Calculated properties

tetragonal La-Pt-Zn-In compound La2Pt3Zn4In [P-4m2], Zn(Pt)^× defect (8-fold site), 30-atom cell, from the pure elements by N12 (remark: doubtful: it includes the strain energy of another functional's geometry) => formation energy E_f 0.9 eV
tetragonal cobalt niobium germanide CoNbGe2 [P4/nmm], Ge(i)^× defect, 32-atom cell, from the pure elements by SevenNet-l3i5 (machine-learned potential) => formation energy E_f 4.6 eV
tetragonal AuCu2SiS4 [I-42m], V(Au)^× defect, 32-atom cell, from the pure elements by DFT-r2SCAN => formation energy E_f 0.2 eV
Rb4CuSi2O7 [P-1], neutral O interstitial, 28-atom cell, from the pure elements by optPBE-vdW (remark: doubtful: it includes the strain energy of another functional's geometry) => formation energy E_f 0.7 eV